Simulation summary

| Compound | Space group | Case | Functional | Result | experimental value |
|---|---|---|---|---|---|
| HfFe$_2$Si$_2$ | Pbcm, #57 | (100) face | r²SCAN | surface energy 2.12 J/m² | - |
| Cu$_{11}$V$_6$O$_{26}$ | P$\bar{1}$, #2 | - | Meep, on r2SCAN+U with the gap of HSE06 | wire-grid extinction ratio at 365 nm 2.0 dB; wire-grid transmittance at 365 nm 93 % | - |
| BaCa$_6$Mg$_6$ | Immm, #71 | - | r²SCAN | volume 34.2 Å³ per atom | - |
| Pd3Zn10 | Cm | - | r²SCAN | ratio of the second-greatest to the greatest of the three principal plasma energies 0.92; share of sunlight that a flat surface absorbs 35 %; transmittance of daylight through a film 10 nm thick 18 %; plasmonic quality −ε1/ε2 at 532 nm 0.28; reflectance at 532 nm 61 %; contrast of the reflectance between polarisations at 532 nm 2 points | - |
| CdFe$_2$(AsO$_4$)$_2$(OH)$_2$ | P2$_1$/c, #14 | - | r2SCAN+U | largest atomic moment 3.98 μB; magnetisation 0.00 T; lead of parallel spins over the best other order -49 meV per magnetic atom | - |
| SrO | P63/mmc | - | r2SCANh | calculated band gap 3.78 eV | SrO (Fm-3m): band gap 6.0 eV |
| SmPd2Ga | Pnma | - | r²SCAN | volume 18.7 Å³ per atom | - |
| V$_5$Ge$_2$B | I4/mcm, #140 | (321) face | r²SCAN | work function 4.10 eV | - |
| Hf5O2N5 | C2/m | - | r²SCAN | density 11.86 g/cm³; energy above competing phases 60 meV/atom; cohesive energy 7.44 eV/atom; states at Fermi level 0.08 per eV per atom | - |
| AgS | C2/m, #12 | - | r2SCAN+rVV10 | magnetic moment 0.00 μB per atom | - |
| V$_3$Co | Pm$\bar{3}$n, #223 | - | r²SCAN | root-mean-square Fermi velocity 3.52 10⁵ m/s; plasma frequency along a 3.56 eV; plasma frequency along b 3.56 eV; plasma frequency along c 3.56 eV | - |
| Ti4V3Mn5 | Amm2 | (110) surface | r²SCAN | surface energy 2.27 J/m² | - |